Simulation summary

We ran a mean-field microkinetic model on rev-vdW-DF2 (worse than guessing on published processes) on thermal ALD of Ir on Ir(111) from Ir(Me-amd)(CO)2, then H2O (doses: 10 Pa for 2 s then 100 Pa for 10 s, with 5 s purges, Me-amd: N,N'-dimethylacetamidinate) (remark: this model missed its lab check; the model has no sink for the precursor's carbon, so any that stays limits growth; by-products leave only because the model's crowding weakens their binding; self-limited growth, with solid C favoured; growth that counts as self-limited may still rise with the dose) and found that its net GPC (Ir, 200 °C) is 0.69 atoms/nm².